Simulation summary

Compound	System	Functional	Result
gaseous Cu(triaz)	triaz: 1,3-diisopropyltriazenido	PBE0-D3(BJ)	molecular dipole 1.75 D; highest occupied molecular orbital eigenvalue, ε$_{HOMO}$ -5.66 eV; calculated E$_{LUMO}$ − E$_{HOMO}$ 3.85 eV; E$_{ZPE}$ 533.8 kJ/mol; entropy at 298 K and standard pressure 468 J/(mol K); harmonic ν̃ of the most intense IR band 1436 cm⁻¹
gaseous Zr(CH3O)F3	-	ωB97X-D3(BJ)	permanent electric dipole moment (μ) 3.12 D
gaseous Mo(OH)	name: hydroxomolybdenum	ωB97M-V without VV10//ωB97X-D3(BJ)	magnitude of the dipole moment 2.23 D
gaseous As(vinyl)	name: vinylarsenic	ωB97M-V without VV10//ωB97X-D3(BJ)	magnitude of the dipole moment 0.90 D
gaseous Cu(OAc)2	name: bis(acetato)copper	ωB97M-V without VV10//ωB97X-D3(BJ)	magnitude of the dipole moment 0.02 D
gaseous InH2(NEt2)	name: (diethylamido)dihydridoindium	ωB97M-V without VV10//ωB97X-D3(BJ)	magnitude of the dipole moment 0.55 D
isolated Na⁰–Ir⁰ atom pair	lowest electronic state found, positive if the Ir end is positive	scalar-relativistic r²SCAN	dipole moment at a separation of 0.6 Å 1.70 D; dipole moment at a separation of 0.7 Å -1.45 D; dipole moment at a separation of 0.8 Å -1.07 D; dipole moment at a separation of 0.9 Å -3.98 D; dipole moment at a separation of 1 Å -5.03 D; dipole moment at a separation of 1.1 Å -4.22 D
an isolated pair of neutral La and Hf atoms	lowest electronic state found, positive if the Hf end is positive	scalar-relativistic r²SCAN	dipole moment at a separation of 0.4 Å 1.15 D; dipole moment at a separation of 0.45 Å 2.20 D; dipole moment at a separation of 0.5 Å 1.65 D; dipole moment at a separation of 0.6 Å -2.95 D; dipole moment at a separation of 0.7 Å -5.58 D; dipole moment at a separation of 0.8 Å -6.44 D